DFT results

TeO$_2$ (space group Cmc2$_1$, #36)
functional: the Bethe-Salpeter equation (on r²SCAN's bands)
binding energy of the lowest singlet exciton by the Bethe-Salpeter equation: 0.255 eV
height of the first bright exciton above the lowest singlet: 0.000 meV
separation of the lowest singlet from the first that isn't dark: 0.000 meV
total oscillator strength of the first bright exciton: 0.57 per nm³
best-polarised oscillator strength of the first bright exciton: 1.7 per nm³

VO$_2$F (space group Pmmn, #59)
functional: the Bethe-Salpeter equation (on r²SCAN's bands)
binding energy of the lowest singlet exciton by the Bethe-Salpeter equation: 1.136 eV
height of the first bright exciton above the lowest singlet: 237 meV
separation of the lowest singlet from the first that isn't dark: 1 meV
total oscillator strength of the first bright exciton: 3.67 per nm³
best-polarised oscillator strength of the first bright exciton: 11.0 per nm³
height of the lowest singlet exciton above the lowest triplet: 84.2 meV

CsSbAs (space group Fmmm)
functional: the Bethe-Salpeter equation (on r²SCAN's bands)
binding energy of the lowest singlet exciton by the Bethe-Salpeter equation: 0.661 eV
height of the first bright exciton above the lowest singlet: 117 meV
separation of the lowest singlet from the first that isn't dark: 117 meV
total oscillator strength of the first bright exciton: 0.77 per nm³
best-polarised oscillator strength of the first bright exciton: 2.3 per nm³
height of the lowest singlet exciton above the lowest triplet: 872.2 meV

Ca$_2$Al$_3$O$_6$ (space group I-43m, #217), gap: G0W0
functional: the Bethe-Salpeter equation (on r²SCAN's bands)
binding energy of the lowest singlet exciton by the Bethe-Salpeter equation: 0.650 eV
separation of the first bright exciton from the lowest singlet: 0.000 meV
separation of the lowest singlet from the first that isn't dark: 0.000 meV
total oscillator strength of the first bright exciton: 4.29 per nm³
best-polarised oscillator strength of the first bright exciton: 4.3 per nm³
height of the lowest singlet exciton above the lowest triplet: 901.2 meV

BaMgSnWO6 (space group R3m)
functional: the Bethe-Salpeter equation (on r²SCAN's bands)
binding energy of the lowest singlet exciton by the Bethe-Salpeter equation: 0.739 eV
height of the lowest singlet exciton above the lowest triplet: 197.0 meV
best-polarised oscillator strength of the first bright exciton: 3.2 per nm³
total oscillator strength of the first bright exciton: 1.06 per nm³
separation of the lowest singlet from the first that isn't dark: 0.000 meV
separation of the first bright exciton from the lowest singlet: 20 meV

C$_8$H$_8$BNF$_2$ (space group P2$_1$, #4)
functional: the Bethe-Salpeter equation (on r²SCAN's bands)
binding energy of the lowest singlet exciton by the Bethe-Salpeter equation: 1.274 eV
height of the first bright exciton above the lowest singlet: 0.000 meV
separation of the lowest singlet from the first that isn't dark: 0.000 meV
total oscillator strength of the first bright exciton: 0.64 per nm³
best-polarised oscillator strength of the first bright exciton: 1.9 per nm³
height of the lowest singlet exciton above the lowest triplet: 1283.5 meV

Hg3S2O7 (space group C2)
functional: the Bethe-Salpeter equation (on r²SCAN's bands)
binding energy of the lowest singlet exciton by the Bethe-Salpeter equation: 0.663 eV
height of the first bright exciton above the lowest singlet: 0.000 meV
separation of the lowest singlet from the first that isn't dark: 0.000 meV
total oscillator strength of the first bright exciton: 7.06 per nm³
best-polarised oscillator strength of the first bright exciton: 21.2 per nm³
height of the lowest singlet exciton above the lowest triplet: 729.0 meV

BaTeF$_6$ (space group P2$_1$2$_1$2$_1$, #19), gap: G0W0
functional: the Bethe-Salpeter equation (on r²SCAN's bands)
binding energy of the lowest singlet exciton by the Bethe-Salpeter equation: 1.749 eV
height of the first bright exciton above the lowest singlet: 159 meV
separation of the lowest singlet from the first that isn't dark: 146 meV
total oscillator strength of the first bright exciton: 0.81 per nm³
best-polarised oscillator strength of the first bright exciton: 2.4 per nm³
height of the lowest singlet exciton above the lowest triplet: 1007.7 meV

RbSnCl3 (space group Pnma), gap: G0W0
functional: the Bethe-Salpeter equation (on r²SCAN's bands)
binding energy of the lowest singlet exciton by the Bethe-Salpeter equation: 0.686 eV
height of the first bright exciton above the lowest singlet: 0.000 meV
separation of the lowest singlet from the first that isn't dark: 0.000 meV
height of the lowest singlet exciton above the lowest triplet: 804.3 meV

TeSeO4 (space group Pbam)
functional: the Bethe-Salpeter equation (on r²SCAN's bands)
binding energy of the lowest singlet exciton by the Bethe-Salpeter equation: 0.518 eV
height of the first bright exciton above the lowest singlet: 0.000 meV
separation of the lowest singlet from the first that isn't dark: 0.000 meV
total oscillator strength of the first bright exciton: 1.61 per nm³
best-polarised oscillator strength of the first bright exciton: 4.8 per nm³
height of the lowest singlet exciton above the lowest triplet: 437.2 meV

CsTaI$_6$ (space group C2/c, #15)
functional: the Bethe-Salpeter equation (on r²SCAN's bands)
binding energy of the lowest singlet exciton by the Bethe-Salpeter equation: 0.353 eV
height of the first bright exciton above the lowest singlet: 47 meV
separation of the lowest singlet from the first that isn't dark: 47 meV
total oscillator strength of the first bright exciton: 0.17 per nm³
best-polarised oscillator strength of the first bright exciton: 0.5 per nm³
height of the lowest singlet exciton above the lowest triplet: 138.7 meV

Sr$_9$Y$_2$O$_{12}$ (space group Cmmm, #65)
functional: the Bethe-Salpeter equation (on r²SCAN's bands)
binding energy of the lowest singlet exciton by the Bethe-Salpeter equation: 0.464 eV
height of the lowest singlet exciton above the lowest triplet: 33.4 meV
separation of the lowest singlet from the first that isn't dark: 0.000 meV

BaTiF$_6$ (space group R-3m, #166), gap: G0W0
functional: the Bethe-Salpeter equation (on r²SCAN's bands)
binding energy of the lowest singlet exciton by the Bethe-Salpeter equation: 3.124 eV
height of the first bright exciton above the lowest singlet: 668 meV
separation of the lowest singlet from the first that isn't dark: 460 meV
total oscillator strength of the first bright exciton: 0.33 per nm³
best-polarised oscillator strength of the first bright exciton: 0.5 per nm³
height of the lowest singlet exciton above the lowest triplet: 201.3 meV

Rb$_2$ZnI$_4$ (space group P2$_1$/m, #11)
functional: the Bethe-Salpeter equation (on r²SCAN's bands)
binding energy of the lowest singlet exciton by the Bethe-Salpeter equation: 0.849 eV
height of the first bright exciton above the lowest singlet: 0.000 meV
separation of the lowest singlet from the first that isn't dark: 0.000 meV
total oscillator strength of the first bright exciton: 0.61 per nm³
best-polarised oscillator strength of the first bright exciton: 1.8 per nm³
height of the lowest singlet exciton above the lowest triplet: 243.0 meV

Ba$_3$PdO$_4$ (space group Pnma, #62)
functional: the Bethe-Salpeter equation (on r²SCAN's bands)
binding energy of the lowest singlet exciton by the Bethe-Salpeter equation: 1.571 eV
height of the first bright exciton above the lowest singlet: 1309 meV
separation of the lowest singlet from the first that isn't dark: 1217 meV
height of the lowest singlet exciton above the lowest triplet: 406.7 meV

(B$_3$P$_4$H$_{16}$)(BF$_4$) (space group P1, #1)
functional: the Bethe-Salpeter equation (on r²SCAN's bands)
binding energy of the lowest singlet exciton by the Bethe-Salpeter equation: 1.558 eV
height of the first bright exciton above the lowest singlet: 0.000 meV
separation of the lowest singlet from the first that isn't dark: 0.000 meV
total oscillator strength of the first bright exciton: 3.99 per nm³
best-polarised oscillator strength of the first bright exciton: 12.0 per nm³
height of the lowest singlet exciton above the lowest triplet: 680.8 meV

SiO(SeO3) (space group P21/c)
functional: the Bethe-Salpeter equation (on r²SCAN's bands)
binding energy of the lowest singlet exciton by the Bethe-Salpeter equation: 2.590 eV
height of the lowest singlet exciton above the lowest triplet: 712.8 meV
best-polarised oscillator strength of the first bright exciton: 1.8 per nm³
total oscillator strength of the first bright exciton: 0.61 per nm³
separation of the lowest singlet from the first that isn't dark: 0.000 meV
height of the first bright exciton above the lowest singlet: 0.000 meV

Ca2Sn3O8 (space group R-3m), gap: G0W0
functional: the Bethe-Salpeter equation (on r²SCAN's bands)
binding energy of the lowest singlet exciton by the Bethe-Salpeter equation: 0.439 eV
height of the first bright exciton above the lowest singlet: 67 meV
separation of the lowest singlet from the first that isn't dark: 67 meV
total oscillator strength of the first bright exciton: 0.90 per nm³
best-polarised oscillator strength of the first bright exciton: 1.4 per nm³
height of the lowest singlet exciton above the lowest triplet: 61.1 meV

Zn(C$_2$H$_3$O$_2$)$_2$·2H$_2$O (space group C2/c, #15), gap: G0W0
functional: the Bethe-Salpeter equation (on r²SCAN's bands)
binding energy of the lowest singlet exciton by the Bethe-Salpeter equation: 3.315 eV
height of the first bright exciton above the lowest singlet: 1760 meV
separation of the lowest singlet from the first that isn't dark: 16 meV
total oscillator strength of the first bright exciton: 0.32 per nm³
best-polarised oscillator strength of the first bright exciton: 1.0 per nm³
height of the lowest singlet exciton above the lowest triplet: 376.0 meV

Rb$_{12}$Th$_6$Se$_{19}$ (space group P1, #1)
functional: the Bethe-Salpeter equation (on r²SCAN's bands)
binding energy of the lowest singlet exciton by the Bethe-Salpeter equation: 1.147 eV
separation of the lowest singlet from the first that isn't dark: 992 meV
height of the lowest singlet exciton above the lowest triplet: 416.2 meV

HgCN$_2$ (space group P2$_1$/c, #14)
functional: the Bethe-Salpeter equation (on r²SCAN's bands)
binding energy of the lowest singlet exciton by the Bethe-Salpeter equation: 0.536 eV
height of the lowest singlet exciton above the lowest triplet: 169.5 meV
separation of the lowest singlet from the first that isn't dark: 134 meV

B$_9$C$_2$N$_9$ (space group P1, #1)
functional: the Bethe-Salpeter equation (on r²SCAN's bands)
binding energy of the lowest singlet exciton by the Bethe-Salpeter equation: 0.673 eV
height of the first bright exciton above the lowest singlet: 0.000 meV
separation of the lowest singlet from the first that isn't dark: 0.000 meV
total oscillator strength of the first bright exciton: 2.31 per nm³
best-polarised oscillator strength of the first bright exciton: 6.9 per nm³
height of the lowest singlet exciton above the lowest triplet: 297.6 meV

Na2CaNb4O8 (space group Cmce)
functional: the Bethe-Salpeter equation (on r²SCAN's bands)
binding energy of the lowest singlet exciton by the Bethe-Salpeter equation: 0.161 eV
best-polarised oscillator strength of the first bright exciton: 2.1 per nm³
total oscillator strength of the first bright exciton: 0.69 per nm³
separation of the lowest singlet from the first that isn't dark: 0.000 meV
separation of the first bright exciton from the lowest singlet: 0.000 meV

CdCN2 (space group P63/mmc)
functional: the Bethe-Salpeter equation (on r²SCAN's bands)
binding energy of the lowest singlet exciton by the Bethe-Salpeter equation: 0.449 eV
separation of the lowest singlet from the first that isn't dark: 324 meV
height of the lowest singlet exciton above the lowest triplet: 48.8 meV

stibiotantalite (TaSbO$_4$)
functional: the Bethe-Salpeter equation (on r²SCAN's bands)
binding energy of the lowest singlet exciton by the Bethe-Salpeter equation: 0.318 eV
height of the first bright exciton above the lowest singlet: 0.000 meV
separation of the lowest singlet from the first that isn't dark: 0.000 meV
total oscillator strength of the first bright exciton: 0.37 per nm³
best-polarised oscillator strength of the first bright exciton: 1.1 per nm³
height of the lowest singlet exciton above the lowest triplet: 229.1 meV

Li$_3$TlF$_6$ (space group R3, #146), gap: G0W0
functional: the Bethe-Salpeter equation (on r²SCAN's bands)
binding energy of the lowest singlet exciton by the Bethe-Salpeter equation: 1.462 eV
height of the first bright exciton above the lowest singlet: 0.000 meV
separation of the lowest singlet from the first that isn't dark: 0.000 meV
total oscillator strength of the first bright exciton: 0.25 per nm³
best-polarised oscillator strength of the first bright exciton: 0.4 per nm³
height of the lowest singlet exciton above the lowest triplet: 1046.0 meV

BaCuAuO$_4$ (space group C2/m, #12)
functional: the Bethe-Salpeter equation (on r²SCAN's bands)
binding energy of the lowest singlet exciton by the Bethe-Salpeter equation: 1.544 eV
height of the first bright exciton above the lowest singlet: 1075 meV
separation of the lowest singlet from the first that isn't dark: 612 meV
total oscillator strength of the first bright exciton: 0.32 per nm³
best-polarised oscillator strength of the first bright exciton: 1.0 per nm³
height of the lowest singlet exciton above the lowest triplet: 572.4 meV

cubic pyrochlore Sc$_2$Ge$_2$O$_7$, gap: G0W0
functional: the Bethe-Salpeter equation (on r²SCAN's bands)
binding energy of the lowest singlet exciton by the Bethe-Salpeter equation: 0.898 eV
height of the first bright exciton above the lowest singlet: 161 meV
separation of the lowest singlet from the first that isn't dark: 161 meV
total oscillator strength of the first bright exciton: 0.49 per nm³
best-polarised oscillator strength of the first bright exciton: 0.5 per nm³
height of the lowest singlet exciton above the lowest triplet: 21.8 meV

Cs$_6$Ta$_5$ReOCl$_4$F$_{30}$ (space group P1, #1)
functional: the Bethe-Salpeter equation (on r²SCAN's bands)
binding energy of the lowest singlet exciton by the Bethe-Salpeter equation: 3.126 eV
separation of the lowest singlet from the first that isn't dark: 2727 meV
height of the lowest singlet exciton above the lowest triplet: 588.6 meV

PdTc$_2$O$_8$ (space group P-4, #81)
functional: the Bethe-Salpeter equation (on r²SCAN's bands)
binding energy of the lowest singlet exciton by the Bethe-Salpeter equation: 1.122 eV
height of the first bright exciton above the lowest singlet: 115 meV
separation of the lowest singlet from the first that isn't dark: 115 meV
total oscillator strength of the first bright exciton: 0.30 per nm³
best-polarised oscillator strength of the first bright exciton: 0.5 per nm³
height of the lowest singlet exciton above the lowest triplet: 305.7 meV

ZnN$_4$H$_8$Cl$_2$ (space group C2/m, #12)
functional: the Bethe-Salpeter equation (on r²SCAN's bands)
binding energy of the lowest singlet exciton by the Bethe-Salpeter equation: 1.037 eV
height of the lowest singlet exciton above the lowest triplet: 445.5 meV
best-polarised oscillator strength of the first bright exciton: 3.2 per nm³
total oscillator strength of the first bright exciton: 1.06 per nm³
separation of the lowest singlet from the first that isn't dark: 279 meV
height of the first bright exciton above the lowest singlet: 279 meV

SbOCl$_2$ (space group Cm, #8)
functional: the Bethe-Salpeter equation (on r²SCAN's bands)
binding energy of the lowest singlet exciton by the Bethe-Salpeter equation: 0.394 eV
height of the lowest singlet exciton above the lowest triplet: 99.9 meV
best-polarised oscillator strength of the first bright exciton: 13.5 per nm³
total oscillator strength of the first bright exciton: 4.51 per nm³
separation of the lowest singlet from the first that isn't dark: 0.000 meV
height of the first bright exciton above the lowest singlet: 0.000 meV